Calculated properties

Formula; System; Theory; Remark; Ru 3d5/2 core-level binding energy (CLBE, Fermi-level reference, aligned to one measured peak) [eV]; Ruthenium 3d5/2 core-electron binding energy shift (ΔCEBE) from the same level in the substrate [eV]; Initial-state Ru 3d5/2 chemical shift referenced to the substrate signal [eV]; Relaxation contribution to the Ru 3d5/2 chemical shift with respect to the substrate peak [eV]
clean Ru(0001); "surface Ru atom (bonded to 9 Ru, and to Hf of the adsorbate; level with the adsorbate-free surface's top heavy atom) beside intact adsorbed HfCp2Cl2, at a coverage of 0.99/nm²"; r2SCAN ΔSCF on r2SCAN+rVV10 geometries; "its lab check passed, but had no case like this; at best metastable, as a reacted form is lower"; 279.43; -0.57; -0.56; -0.01